Computed values

Formula & System & Theory & Remark & Weakest principal phosphorus-31 hyperfine coupling [MHz] & Intermediate-magnitude principal value of the ³¹P hyperfine tensor [MHz] & Largest-magnitude principal value of the ³¹P hyperfine tensor [MHz] \\
\hline
zinc-blende gallium phosphide & point defect Cr_{Ga}, charge 0, spin 3/2, about C3v symmetry, nucleus: P with 4 Ga at 2.36 to 2.37 Å, 5.93 Å from the atom with the most spin, mean of 6 alike & HSE06 & the isotropic part lacks core polarization & -1.20 & -1.24 & -5.77 \\